DFT results

Compound	Case	Method	Remark	Result
amorphous SiBCN with 8% H (modelled as Si28B24N54C8H10)	reaction Si-N + H2O → Si-OH + H-N of one molecule with one Si-N bond, lowest found in a search over such bonds	rev-vdW-DF2 on r²SCAN+rVV10 geometries	barely checked against measurements; the glass is a bond-switching model; this glass's gap and easiest reactions may be those of defects; probably about 0.2 eV too low, to judge by coupled cluster on molecules; the molecule may have easier ways to react	TS energy (relative to the isolated molecule and bare glass) -0.53 eV
vacancy-compensated Sc-doped Pca2₁ HfO2, Sc on 12.5% of cation sites and vacancies on 3.12% of O sites	(111) thin film under 0% epitaxial strain, equal biaxial, one Hf28Sc4O62 SQS supercell, single-domain, Cartesian 1 along the longest lattice vector of the polar cell, 3 along +P with fluorite as the zero of polarization	PBEsol	not checked against measurements	piezoelectric stress constant e33 -0.80 C/m2; piezoelectric stress constant e31 -0.81 C/m2; piezoelectric stress constant e32 -0.93 C/m2; piezoelectric stress constant e15 -0.05 C/m2; piezoelectric stress constant e24 0.62 C/m2
Au on Ta's site in amorphous Cu50Ta50	mean over sites	PBEsol on r²SCAN geometries	the same calculation in r2SCAN missed its lab check; a learned potential made the glass; only 2 sites gave a value; sites were chosen for an easy hop of the host's atom	vacancy-mechanism activation energy referenced to Ta self-diffusion, ΔE_m − E_b with E_b positive for attraction 0.10 eV
TiO2 (brookite, 16 f.u.) with Gd-for-Ti substitution (×2) and O vacancy (×1)	lowest-energy config. found, stress σ = 0, s.g. P1	HSE06 on r²SCAN+rVV10 geometries	not checked against measurements; the brookite cell is partly reconstructed; the brookite cell's phonons weren't tested; 4f levels left out	calculated band gap 4.33 eV